Relaxed structures from a DFT study of these cases:
- the sublimation K4(OSiMe3)4(s) → K4(OSiMe3)4(g); molecular crystal
- the sublimation 1/4 K4(OSiMe3)4(s) → KC3H9OSi(g); molecular crystal
- gaseous K4(OSiMe3)4 in the saturated vapor over solid K4(OSiMe3)4; molecular crystal
- gaseous KC3H9OSi in the saturated vapor over solid K4(OSiMe3)4; molecular crystal
- gaseous KC3H9OSi, the monomer of K4(OSiMe3)4

They can include metastable forms, forms that only their symmetry keeps from distorting, and reference structures, such as a clean host or a free molecule. Many lattices were held, and may come from another functional.

The crystal (KC3H9OSi), relaxed in rev-vdW-DF2 with the lattice free:
{"group": "F-43c", "cell": {"a": 17.447}, "sites": [["C", "96h", 0.0218, 0.1122, 0.8372], ["H", "96h", 0.0041, 0.1696, 0.1696], ["H", "96h", 0.0156, 0.0773, 0.1256], ["H", "96h", 0.0228, 0.0846, 0.7803], ["K", "32e", 0.174, 0.174, 0.174], ["O", "32e", 0.1758, 0.1758, 0.3242], ["Si", "32e", 0.1225, 0.1225, 0.3775]]}

A free molecule (12 C, 36 H, 4 K, 4 O and 4 Si atoms), relaxed in rev-vdW-DF2:
60
pbc="F F F"
H 0.729 -3.861 2.874
H 0.418 -2.569 4.066
H 1.824 -3.634 4.252
H 2.323 -0.097 4.231
H 3.726 0.027 3.134
H 3.7 -1.201 4.414
H 4.283 -2.243 1.047
H 3.195 -3.654 0.953
H 4.243 -3.428 2.368
H -1.234 3.885 2.602
H -1.171 2.622 3.862
H -2.585 3.687 3.735
H -3.078 0.149 3.697
H -4.231 -0.003 2.343
H -4.459 1.256 3.573
H -4.347 2.214 0.132
H -3.259 3.625 0.226
H -4.572 3.431 1.404
H 0.253 3.994 -2.771
H 0.565 2.75 -4.013
H 1.633 4.161 -3.874
H 3.081 0.898 -3.772
H 4.195 1.082 -2.39
H 4.098 2.345 -3.633
H 3.638 3.259 -0.209
H 2.204 4.314 -0.348
H 3.549 4.481 -1.492
H 0.186 -4.118 -2.737
H 0.167 -2.882 -4.024
H -0.977 -4.238 -4.072
H -2.249 -0.901 -4.257
H -3.609 -1.016 -3.105
H -3.345 -2.296 -4.304
H -3.572 -3.18 -0.847
H -2.196 -4.309 -0.714
H -3.315 -4.424 -2.086
C 1.211 -3.097 3.509
C 3.072 -0.683 3.67
C 3.614 -2.895 1.636
C -1.836 3.135 3.144
C -3.696 0.721 2.983
C -3.809 2.881 0.828
C 1.049 3.431 -3.29
C 3.499 1.625 -3.053
C 2.954 3.746 -0.926
C -0.473 -3.527 -3.397
C -2.828 -1.598 -3.625
C -2.795 -3.712 -1.424
O 1.324 -1.112 1.383
O -1.52 1.099 1.088
O 1.251 1.402 -1.213
O -0.953 -1.458 -1.403
Si 2.237 -1.889 2.465
Si -2.632 1.899 1.944
Si 2.123 2.468 -2.057
Si -1.703 -2.496 -2.388
K 1.03 1.462 1.367
K -1.234 -1.475 1.172
K 1.608 -1.16 -1.186
K -1.307 1.107 -1.49

A free molecule (12 C, 36 H, 4 K, 4 O and 4 Si atoms), relaxed in rev-vdW-DF2:
60
pbc="F F F"
H 1.795 -3.812 3.046
H 1.512 -2.551 4.271
H 3.136 -3.248 4.069
H 2.767 0.322 3.886
H 3.799 0.639 2.461
H 4.342 -0.474 3.726
H 4.289 -1.543 0.341
H 3.55 -3.164 0.501
H 4.831 -2.651 1.613
H -2.358 3.866 2.554
H -2.327 2.63 3.834
H -3.877 3.319 3.3
H -3.485 -0.252 3.263
H -4.214 -0.599 1.667
H -4.996 0.537 2.778
H -4.269 1.541 -0.549
H -3.572 3.166 -0.277
H -5.05 2.672 0.567
H 2.952 4.028 -3.465
H 1.34 4.214 -2.735
H 1.624 2.953 -3.959
H 3.457 0.476 -3.268
H 4.24 0.392 -1.663
H 4.722 1.636 -2.827
H 3.75 2.574 0.457
H 2.674 3.962 0.117
H 4.233 3.813 -0.713
H -0.778 -4.268 -2.865
H -0.809 -3.032 -4.145
H -2.211 -4.1 -3.905
H -2.739 -0.546 -3.881
H -3.825 -0.432 -2.465
H -4.068 -1.699 -3.678
H -2.652 -3.964 -0.341
H -4.014 -3.834 -1.467
H -3.771 -2.572 -0.249
C 2.236 -2.92 3.524
C 3.455 -0.145 3.16
C 3.939 -2.299 1.067
C -2.887 2.983 2.952
C -4.015 0.199 2.405
C -4.068 2.312 0.217
C 2.073 3.473 -3.096
C 3.853 1.082 -2.434
C 3.369 3.236 -0.342
C -1.422 -3.536 -3.379
C -3.294 -1.136 -3.131
C -3.24 -3.249 -0.943
O 1.316 -1.092 1.429
O -1.572 1.117 1.117
O 1.253 1.421 -1.174
O -0.997 -1.446 -1.372
Si 2.623 -1.587 2.24
Si -3.013 1.624 1.643
Si 2.525 2.247 -1.729
Si -2.135 -2.284 -2.154
K 0.942 1.495 1.42
K -1.209 -1.469 1.233
K 1.542 -1.176 -1.173
K -1.276 1.15 -1.479

A free molecule (3 C, 9 H, 1 K, 1 O and 1 Si atoms), relaxed in rev-vdW-DF2:
15
pbc="F F F"
H -2.456 -0.071 0.362
H -2.044 0.994 -1.002
H -1.655 1.492 0.664
H 0.949 1.47 -1.762
H 2.24 0.677 -0.831
H 1.256 1.955 -0.076
H 1.516 -1.193 1.564
H -0.188 -1.464 1.997
H 0.551 0.136 2.255
K -0.138 -3.264 -2.589
O -0.063 -1.493 -1.184
C -1.694 0.628 -0.022
C 1.221 1.092 -0.763
C 0.515 -0.729 1.571
Si -0.01 -0.232 -0.184
